DFT results

Formula & Symmetry & Case & Functional & Result \\
\hline
Ba2CuLiO4 & P4/mmm & on the lattice of LiSr2CuO4 & MACE-MPA-0 (machine-learned potential) & G_Hill 61.45 GPa; Hill-averaged Young's modulus 160.2 GPa; C11 219.0 GPa; C12 82.71 GPa; C13 99.78 GPa; C33 224.0 GPa \\
CuNaSe & P6_3/mmc & - & DFT (LDA) & G_Hill 25.48 GPa; Hill-averaged Young's modulus 65.30 GPa; C11 145.8 GPa; C12 70.49 GPa; C13 20.14 GPa; C33 42.23 GPa \\
Ru4Cu & Immm & - & PET-OMat-S (machine-learned potential) & G_Hill 124.5 GPa; Hill-averaged Young's modulus 321.0 GPa; Poisson's ratio (Voigt–Reuss–Hill average) 0.289; polycrystalline longitudinal sound velocity 6.041 km/s; polycrystalline shear wave velocity 3.289 km/s; θ_D^el 458.7 K \\
Cd2O4Pt & Cmmm & on the lattice of Ca2PtO4 & DFT (r2SCAN) & G_Hill 45.37 GPa; Hill-averaged Young's modulus 119.6 GPa; Poisson's ratio (Voigt–Reuss–Hill average) 0.318; polycrystalline longitudinal sound velocity 4.638 km/s; polycrystalline shear wave velocity 2.397 km/s \\
V2PdAu & P4/mmm & - & PET-OMat-S (machine-learned potential) & G_Hill 83.36 GPa; Hill-averaged Young's modulus 215.3 GPa; C11 230.3 GPa; C12 165.5 GPa; C13 115.4 GPa; C33 296.1 GPa \\
TaTi5Pt2 & P-4m2 & - & EAM (force field) & G_Hill 31.93 GPa; Hill-averaged Young's modulus 89.08 GPa; C11 252.9 GPa; C12 86.76 GPa; C13 83.81 GPa; C33 255.3 GPa \\
Ag3CoCu4 & Pmm2 & - & PET-OMat-S (machine-learned potential) & G_Hill 30.60 GPa; Hill-averaged Young's modulus 84.32 GPa; Poisson's ratio (Voigt–Reuss–Hill average) 0.378; polycrystalline longitudinal sound velocity 4.067 km/s; polycrystalline shear wave velocity 1.801 km/s; θ_D^el 251.0 K \\
Au2Pd3Sn3 & R-3m & - & PET-OMAD-S (machine-learned potential) & G_Hill 25.05 GPa; Hill-averaged Young's modulus 70.03 GPa; C11 122.3 GPa; C12 91.30 GPa; C13 112.6 GPa; C33 222.9 GPa \\
CoGa3Zr4 & Pmm2 & - & PET-OMat-S (machine-learned potential) & G_Hill 48.21 GPa; Hill-averaged Young's modulus 127.1 GPa; Poisson's ratio (Voigt–Reuss–Hill average) 0.319; polycrystalline longitudinal sound velocity 5.072 km/s; polycrystalline shear wave velocity 2.618 km/s; θ_D^el 328.9 K \\
NaBaP & F-43m & - & DFT (PBEsol) & G_Hill 12.42 GPa; Hill-averaged Young's modulus 32.84 GPa; C11 58.67 GPa; C12 16.74 GPa; C44 8.63 GPa \\
ordered Sn0.25Si0.75BiS & P1 & - & PET-OMat-S+D3(BJ) (machine-learned potential) & G_Hill 11.77 GPa; Hill-averaged Young's modulus 30.38 GPa; Poisson's ratio (Voigt–Reuss–Hill average) 0.290 \\
AlAsCdTe & R3m & on the lattice of CdAlSbTe & DFT (PBEsol) & G_Hill 21.46 GPa; Hill-averaged Young's modulus 51.69 GPa; C11 56.04 GPa; C12 12.95 GPa; C13 12.99 GPa; C33 74.42 GPa \\